First-principles data

crystal, symmetry, case, theory, energy relative to the unstrained cell [meV/atom], "mean in-plane stress, positive in tension [GPa]"
Ni5Al3, Cmmm, "ε_biax = +3% in the (010) plane, all other strains zero", EAM (force field), 25.53, 11.34